Simulation summary

[DFT-r2SCAN] orthorhombic Au3Al (Immm): real part ε_1 of the complex permittivity for 633 nm light = -13, imaginary permittivity ε″ at 633 nm = 16